First-principles data

| Formula | Case | Method | Shortest W–H interatomic distance [angstrom] |
|---|---|---|---|
| gaseous WH5⁺ | triplet, rearranged, cation of: tungsten pentahydride | ωB97X-D3(BJ) | 1.672 |